Calculated properties

## HgZn5Se3Te3 (P3m1), neutral Se vacancy (site 3 of 3), 36-atom cell, from the pure elements
MACE-MPA-0 (machine-learned potential) results
formation enthalpy: 1.84 eV

## Pd6Y2B (P4/mmm), neutral Pd vacancy (13-fold site), 36-atom cell, μi = μi(pure element)
PBEsol results
formation enthalpy: 2.10 eV

## Zr3N4 (zirconium(IV) nitride) (R-3m), neutral N vacancy (4-fold site), 28-atom host supercell, N-rich regime
r2SCAN results
formation enthalpy: 2.63 eV

## MoCu3Se4 (P-43m), neutral Se vacancy, 32-atom cell, from the pure elements
r2SCAN results
formation enthalpy: 2.98 eV

## CaMo6Te6 (P-6), neutral Mo interstitial, 26-atom cell, from the pure elements
PET-OMat-S (machine-learned potential) results
formation enthalpy: 3.61 eV

## Zn5Pt6Zr (C2/m), neutral Zn vacancy (site 3 of 3), 36-atom cell, μi = μi(pure element)
PBEsol results
remark: doubtful
formation enthalpy: 1.65 eV

## Ni4Sr3Sb4 (I-42m), neutral Ni-on-Sb antisite defect, 33-atom cell, μi = μi(pure element)
SOGGA results
remark: doubtful: it includes the strain energy of another functional's geometry
formation enthalpy: 2.36 eV

## TaZrC2 (R-3m), neutral interstitial B atom, 32-atom cell, μi = μi(pure element)
PBEsol results
formation enthalpy: 2.81 eV

## AgYSr2Se4 (P2/m), neutral Se self-interstitial, 32-atom cell, μi = μi(pure element)
r²SCAN+rVV10 results
remark: doubtful: it includes the strain energy of another functional's geometry
formation enthalpy: 0.87 eV

## CuBaK2N6O12 (Fmmm), neutral N vacancy (site 2 of 3), 44-atom cell, μi = μi(pure element)
PBEsol results
formation enthalpy: 1.30 eV

## Pt3Zr2S5Se5 (P3m1), neutral Se self-interstitial, 45-atom cell, μi = μi(pure element)
SOGGA results
remark: doubtful: it includes the strain energy of another functional's geometry
formation enthalpy: 1.10 eV

## VCl2I (Amm2), neutral I interstitial, 32-atom cell, from the pure elements
rVV10 results
formation enthalpy: 1.12 eV

## SnPtHf6 (Pm-3), neutral Sn-on-Pt antisite defect, 32-atom cell, μi = μi(pure element)
r2SCAN results
formation enthalpy: 0.68 eV

## Ir2Ba (P4332), neutral interstitial O atom, 24-atom host supercell, Ir-rich regime
LAK results
remark: doubtful: it includes the strain energy of another functional's geometry
formation enthalpy: -1.92 eV

## Zn11PdZr (P-1), neutral Zn vacancy (next to 2 Pd and 8 Zn), 26-atom cell, μi = μi(pure element)
r2SCAN results
formation enthalpy: 1.02 eV

## Sc3AgAl3Ge2 (P31m), neutral Al vacancy, 27-atom cell, from the pure elements
LDA results
remark: doubtful: it includes the strain energy of another functional's geometry
formation enthalpy: 1.18 eV

## AlGa2InAs4 (I-4), neutral In vacancy, 40-atom cell, μi = μi(pure element)
r²SCAN+D3(BJ) results
formation enthalpy: 4.10 eV

## ZrLaGe (I4/mmm), neutral Zr vacancy, 30-atom cell, μi = μi(pure element)
PBEsol results
formation enthalpy: 1.57 eV

## Nb2TaSiC4 (P3m1), neutral Ta vacancy, 32-atom cell, μi = μi(pure element)
PBEsol results
formation enthalpy: 4.24 eV

## PdCa3Ba (I4mm), neutral Ca-on-Ba antisite defect, 25-atom cell, μi = μi(pure element)
PBEsol results
formation enthalpy: -0.02 eV

## ZrY14La (P4/mmm), neutral Zr self-interstitial, 32-atom cell, μi = μi(pure element)
r²SCAN+SOC results
remark: doubtful: it includes the strain energy of another functional's geometry
formation enthalpy: 1.72 eV

## AlGa5N3P3 (Cm), neutral Ga vacancy (next to 4 P), 36-atom cell, μi = μi(pure element)
PBEsol results
formation enthalpy: 2.22 eV

## MgCd5Se2Te4 (P3m1), neutral Se vacancy (site 2 of 2), 36-atom cell, from the pure elements
rev-vdW-DF2 results
remark: doubtful: it includes the strain energy of another functional's geometry
formation enthalpy: 2.58 eV

## In4AlP2As3 (Imm2), neutral P vacancy (next to 4 In), 30-atom cell, from the pure elements
r²SCAN+D3(BJ) results
formation enthalpy: 2.97 eV

## CuNiZr4 (I422), neutral Ni vacancy, 24-atom cell, μi = μi(pure element)
SevenNet-l3i5 (machine-learned potential) results
formation enthalpy: 1.56 eV

## MoTiW2Te8 (P-6m2), neutral Te self-interstitial, 36-atom cell, μi = μi(pure element)
rVV10 results
remark: doubtful: the cells may differ in a second way, such as a distortion that only some of them made, so their differences needn't come from the stated change
formation enthalpy: 1.83 eV

## Ru2LaSrGe2 (P4mm), neutral Ru-on-La antisite defect, 24-atom cell, μi = μi(pure element)
LDA results
remark: doubtful: it includes the strain energy of another functional's geometry
formation enthalpy: 4.48 eV

## RuTiSr2O6 (Fm-3m), neutral Sr vacancy, 40-atom cell, μi = μi(pure element)
PBEsol results
remark: doubtful
formation enthalpy: 6.03 eV

## Ta3ZrCa3N8 (R-3m), neutral Ca vacancy, 30-atom cell, μi = μi(pure element)
r²SCAN+SOC results
remark: doubtful: it includes the strain energy of another functional's geometry
formation enthalpy: 2.65 eV

## Pd6ZrLa (P4/mmm), neutral Pd vacancy (next to 4 La and 8 Pd), 32-atom cell, μi = μi(pure element)
PET-OMAD-S (machine-learned potential) results
formation enthalpy: 0.56 eV

## AgS2 (Pa-3), neutral Ag-on-S antisite defect, 24-atom host supercell, S-rich regime
r2SCAN results
formation enthalpy: 1.42 eV

## HfNiCuIn (P-3m1), neutral Ni-on-Cu antisite, 32-atom cell, from the pure elements
r2SCAN results
formation enthalpy: -0.36 eV